Simulation summary

[r²SCAN] substitutional Si on the Hf site near the interface of orthorhombic Hf₀.₅Zr₀.₅O₂(100) on amorphous SiO₂, 0.1 Å deep in the a-SiO₂ layer measured from interface 1, bonded to 6 O (remark: one site in one model; includes a wider rearrangement of the stack; not converged with the cell's size; the same calculation in HSE06 missed its lab check): transition level above valence band of orthorhombic Hf0.5Zr0.5O2 (0/-2) = 4.24 eV
[r²SCAN] an O vacancy near the interface of orthorhombic Hf0.5Zr0.5O2(100) on amorphous Al2O3, 2.1 Å into the orthorhombic Hf0.5Zr0.5O2 from interface 1, at a site bonded to 2 Hf + 1 Zr (remark: one site in one model; a metastable level in HSE06; the same calculation in HSE06 missed its lab check): transition level above valence band of orthorhombic Hf0.5Zr0.5O2 (-1/-2) = 4.37 eV